We ran r2SCAN+rVV10 on a cubic Pt(111)/rhombohedral Sb2Te2Se(0001) stack and found that its minimum atom–atom distance between film and substrate is 2.55 Å and its interface dipole potential is 1.30 eV. We ran r2SCAN+rVV10 with HSE06 band edges on 1L-GaS/1L-Mo0.5W0.5Te2 (remark: this method failed a lab check: barrier for holes) and found that its VBM of the bottom layer relative to the top layer is 1.92 eV. When a hexagonal CuAlO2(10-10)/hexagonal WSe2(0001) stack is calculated with r2SCAN+rVV10, the W_sep is 0.394 J/m², the minimum atom–atom distance between film and substrate is 3.10 Å and the interface dipole potential is -0.0190 eV. We ran r2SCAN+rVV10 with HSE06 band edges on cubic MgAl2O4(111) grown on monoclinic Nb2O5(100) and found that its VBM of the film relative to the substrate is -0.106 eV and its CBM of the film relative to the substrate is 3.06 eV. When Fm-3m NbN(100) on I4/mmm Ba2HfS4(001) is calculated with r2SCAN+rVV10, the minimum atom–atom distance between film and substrate is 2.78 Å and the interface dipole potential is -0.0933 eV. We ran r2SCAN+rVV10 on a cubic TiC(100)/cubic ZnS(110) stack (remark: this method failed a lab check: work of separation) and found that its W_sep is 0.550 J/m². When Os(0001) on LiGaO2(100) (β-NaFeO2 structure) is calculated with r2SCAN+rVV10, the equilibrium interface separation d_eq is 2.05 Å. When Al0.0625Ga0.9375N/Al0.25Ga0.75N on GaN(0001) is calculated with HSE06 + spin-orbit coupling (remark: this method failed a lab check: barrier for holes), the VBM of the first layer relative to the second layer is 0.123 eV.